{"compound": "bare anatase TiO2(101)", "system": "surface Ti atom (bonded to 5 O, and to N of the adsorbate; 0.6 Å below the adsorbate-free surface's top heavy atom; one of 3 alike) beside the adsorbed product of the step Ta(NMe2)5 → Ta(NMe2)4* + NMe2*, coverage 0.86 per nm²", "method": "r²SCAN ΔSCF on r²SCAN+rVV10 geometries", "remark": "its lab check passed, but had no case like this; the product may have lower forms; less sure for a transition metal in a compound", "initial-state part of the Ti 2p3/2 shift (relative to the substrate's own line) [eV]": -0.13}